At the r²SCAN level, TiTaRu2 (P4/mmm) shows a bulk resistivity × MFP, basal plane of 11.16 10⁻¹⁶ Ω m² and a ρλ figure of merit for c-axis transport of 10.18 10⁻¹⁶ Ω m².
At the PET-OMAD-S (machine-learned potential) level, D022 NbPd₃ (I4/mmm, tetragonal) (shear strain of +3.6% between the [001] and [110] directions) shows an energy relative to the unstrained structure of 6.981 meV atom⁻¹ and a shear stress component of 4.157 GPa.